{"formula": "a shorted capacitor of monoclinic (P21/c) ZrO2 (001) between N-ended TiN(111) electrodes", "case": "8 cation planes thick, clamped to the polar phase's lattice, twofold axis a along the polar phase's long axis, rock-salt TiN strained to fit the film, abrupt single-domain model", "xc": "r²SCAN+rVV10", "remark": "not checked against measurements", "lower principal strain of the electrode to fit the film (positive if tensile) [%]": 1.7, "higher principal strain of the electrode to fit the film (positive if tensile) [%]": 1.9}
{"formula": "wurtzite ZnO(0001) sandwiched between short-circuited Mo-terminated MoN(0001) electrodes", "case": "8 cation planes thick, NiAs-type MoN strained to fit the film, single domain", "xc": "r²SCAN+rVV10", "remark": "not checked against measurements", "lower principal strain of the electrode to fit the film (positive if tensile) [%]": -2.0, "higher principal strain of the electrode to fit the film (positive if tensile) [%]": -2.0}
{"formula": "short-circuited SrMoO₃/KNbO₃/SrMoO₃ (001) capacitor with a tetragonal P4mm film and SrO-terminated electrodes", "case": "17 cation planes thick, ending in NbO2, cubic perovskite SrMoO3 strained to fit the film, started as one domain", "xc": "r²SCAN+rVV10", "remark": "not checked against measurements", "lower principal strain of the electrode to fit the film (positive if tensile) [%]": -0.3, "higher principal strain of the electrode to fit the film (positive if tensile) [%]": -0.3}
{"formula": "tetragonal P4mm PbZr₀.₅Ti₀.₅O₃(001) ferroelectric capacitor with Ag(001) electrodes under short-circuit boundary conditions", "case": "16 cation planes thick, ending in (Zr,Ti)O2 below and PbO above, ordered alloy, fcc Ag strained to fit the film, single domain", "xc": "r²SCAN+rVV10", "remark": "not checked against measurements", "lower principal strain of the electrode to fit the film (positive if tensile) [%]": -2.4, "higher principal strain of the electrode to fit the film (positive if tensile) [%]": -2.4}